We ran HISS+SOC on AgTeS2 in Pmn2_1 (+2% biaxial strain in the (010) plane, other dimensions held) and found that its D(E) averaged from about 0.2 eV below to about 0.2 eV above EF is 0.123 states/eV per atom.
When IrPt3 in Pm-3m is calculated with r²SCAN+rVV10 (remark: doubtful), the D(E) averaged from about 0.2 eV below to about 0.2 eV above EF is 1.469 states/eV per atom and the mean magnitude of the group velocity on the Fermi surface is 3.414 10⁵ m/s.
When Pd4Cu5 in Immm is calculated with rVV10, the D(E) averaged from about 0.2 eV below to about 0.2 eV above EF is 0.492 states/eV per atom.
We ran AM05 on a two-dimensional (2D) nanosheet of MoTe2 (+3.2% biaxial strain in its plane) (remark: doubtful: the average over energy may be far from the value at the Fermi level itself, and can even change the other way) and found that its D(E) averaged from about 0.2 eV below to about 0.2 eV above EF is 0.238 states/eV per atom.
When SnGe2SeTe2 in P-3m1 (+2% biaxial strain in the (11-20) plane) is calculated with r²SCAN, the D(E) averaged from about 0.2 eV below to about 0.2 eV above EF is 0.026 states/eV per atom, the total energy per atom referenced to zero strain is 6.860 meV atom⁻¹ and the direction-averaged in-plane stress σip (positive for tension) is 2.054 GPa.
When TaMoNiAl in F-43m (+1.5% uniaxial strain along [001]) is calculated with HSE, the D(E) averaged from about 0.2 eV below to about 0.2 eV above EF is 0.058 states/eV per atom.
We ran GGA-PBEsol on delta-Pd2Al3 (-1% uniaxial strain along [1-100]) and found that its D(E) averaged from about 0.2 eV below to about 0.2 eV above EF is 0.231 states/eV per atom, its total energy per atom referenced to zero strain is 0.912 meV atom⁻¹ and its longitudinal stress in uniaxial tension (+) or compression (−) is -1.809 GPa.
When Ag8Ga in I4/mmm (on the lattice of Ag8Pb) is calculated with vdW-DF2 (remark: doubtful), the D(E) averaged from about 0.2 eV below to about 0.2 eV above EF is 0.358 states/eV per atom.